## CaVB4 (space group P6/mmm), (11-20) surface, 9.1 Å film
vdW-DF-cx results
calculated electronic band gap: 0.0 eV

## IrRhZnAl intermetallic (space group #216), (1 1 0) surface plane, film thickness 6.3 Å
r²SCAN+SOC results
calculated electronic band gap: 0.0 eV